DFT results

TiIrO4 (space group P21/c) was studied in r²SCAN, where its formation energy equals -2.11 eV/atom. Within r2SCAN+U, RuSiO5 (space group P2) is found to have a formation energy of -1.72 eV/atom. Within r²SCAN, YCu (space group Cmcm) is found to have a magnetic moment per atom of 0.00 μB/atom. The (310) surface of Cs2BaSnTe4 (space group I-42m) was studied in r2SCAN+rVV10 (remark: may be polar), where its surface energy σ equals 0.37 J m-2. RuIrSe4 (space group Pmn21) was studied in r2SCAN+rVV10, where its magnetic moment per atom equals 0.00 μB/atom. HgNi6O7 (space group P-3m1) was studied in r2SCAN+U, where its modulus of rigidity (G) equals 38 GPa and its modulus of elasticity equals 106 GPa. Within r2SCAN+rVV10, ZnSbCl7 (space group Fddd) is found to have a magnetic moment per atom of 0.00 μB/atom. Sc6MnNi (space group Fm-3m) was studied in r²SCAN, where its formation energy equals 0.05 eV/atom. Within PBEsol+DMFT at 600 K, Na2MnO4 (space group Cmcm) (double counting: following, bands: pbesol, kelvin: 600) is found to have a magnetic-ion share of the DMFT DOS at the gap edge where that share is smaller (0 if gapless or if a wide band sets the gap) of 0.00 %. Within HSE06, Cd2CoO4 (space group Fddd) is found to have a theoretical band gap Eg of 2.47 eV. Within r2SCAN+rVV10, LaCr3As3 (space group C2/c) is found to have a magnetic moment per atom of 0.00 μB/atom. MgTi3C2N2 (space group R-3m) was studied in r²SCAN, where its average volume per atom equals 10.0 Å^3/atom.